According to OFR2, tetragonal CaHN in I4mm, No. 107 has an E_form of -0.85 eV per atom.
According to LAK, Sn2PbSi5 in Cm has an E_form of 0.25 eV per atom.
At the r²SCAN level, monoclinic BiCo2K3O6 in C2/m, No. 12 (remark: not the ground state) shows an E_form of -1.32 eV per atom.
At the GGA-PBEsol level, rhombohedral CoGe2Si2Zr in R3m, No. 160 shows an E_form of -0.44 eV per atom.
At the MACE-MPA-0 (machine-learned potential) level, tetragonal AsGaO4 in I41/amd, No. 141 shows an E_form of -1.42 eV per atom. In experiments on AsGaO4 (P3121), the formation enthalpy is -240.6 kcal/mol, or -1.739 eV/atom (298 K).
At the RPA@r2SCAN level, hexagonal Cd2Sc in P6/mmm, No. 191 (remark: doubtful: it includes the strain energy of another functional's geometry) shows an E_form of -0.25 eV per atom.
According to r²SCAN, NaRhSSe in R3m has an E_form of -0.87 eV per atom.
At the HSE level, tetragonal AsGaTa in P4/nmm, No. 129 (remark: doubtful: it includes the strain energy of another functional's geometry) shows an E_form of -0.43 eV per atom.
At the SCAN level, cubic Cr4NbTi in F-43m, No. 216 (remark: doubtful: it includes the strain energy of another functional's geometry) shows an E_form of -0.08 eV per atom.
At the HSE level, Ti3AlB in Pm-3m shows an E_form of -0.48 eV per atom.
At the PET-OMat-S (machine-learned potential) level, cubic BaInIrTi in F-43m, No. 216 shows an E_form of 0.27 eV per atom.
At the PET-OMAD-S (machine-learned potential) level, TiMoN in Pmn21 shows an E_form of -1.09 eV per atom.
According to r²SCAN, rhombohedral Cd3Ge2MgO8 in R-3m, No. 166 has an E_form of -1.73 eV per atom.
According to r²SCAN, monoclinic Cl4Fr2INa3 in Cm, No. 8 has an E_form of -1.99 eV per atom.
At the MACE-MPA-0 (machine-learned potential) level, cubic CdCu2Mg in Fm-3m, No. 225 shows an E_form of -0.04 eV per atom.
According to r²SCAN, monoclinic Hf4Se3Te in C2, No. 5 has an E_form of -1.12 eV per atom.
At the DFT-LDA level, rhombohedral As5BIn4 in R3m, No. 160 (remark: doubtful: it includes the strain energy of another functional's geometry) shows an E_form of 0.05 eV per atom.
According to GGA-PBEsol, orthorhombic FeGa in Cmcm, No. 63 (remark: not the ground state) has an E_form of -0.03 eV per atom.
At the OFR2 level, orthorhombic GeNi2Si in Pmc21, No. 26 shows an E_form of -0.39 eV per atom.
According to SevenNet-0 (machine-learned potential), cubic HgInSc2 in Fm-3m, No. 225 has an E_form of -0.47 eV per atom.
At the HSE level, tetragonal AuBrRb2 in P4/mmm, No. 123 shows an E_form of -1.04 eV per atom.
At the MS0 level, trigonal Br6GeInRb in P312, No. 149 shows an E_form of -1.08 eV per atom.
At the TPSS level, tetragonal CoMoPt2 in P4/mmm, No. 123 (remark: doubtful: it includes the strain energy of another functional's geometry) shows an E_form of -0.19 eV per atom.
According to HSE, NbNi2 in Cmcm (remark: doubtful: it includes the strain energy of another functional's geometry) has an E_form of -0.21 eV per atom.